At the DFT (PBEsol) level, Al₂MgZn₂ (I4/mmm, no. 139) shows a lowest optical phonon at the zone centre (negative if imaginary) of 111.0 cm⁻¹.

According to HSE06 hybrid DFT, the (112̄0) face of CaMg₂S₃ (P3̄m1, no. 164) (9.4 Å thick) has a calculated smallest direct gap of 2.836 eV.

According to optB86b-vdW, the (101) face of Cu₂PSe₄ (I4̄2m, no. 121) (9.7 Å thick) has a density of states within about 0.2 eV of the Fermi level of 0.813 states/eV per atom.

At the OFR2 level, the (101̄1) face of BaSi₂ (P6/mmm, no. 191) (14.5 Å thick) (remark: doubtful: it includes the strain energy of another functional's geometry) shows a surface energy of 0.39 J/m².